Computed values

Crystal  Case  Theory  Remark  Ionisation energy (from the bulk band edge, mean of both faces) [eV]
unsupported 5-cation-layer HfO$_{2}$ (111) slab cleaved from the monoclinic P21/c phase  NH groups replacing surface oxygen one for one, 4 per 49 Å² on each face  one-shot HSE06 on r2SCAN+rVV10 orbitals and geometries  this method missed its lab check; sensitive to the arrangement of H; the k-mesh can miss a band edge  6.39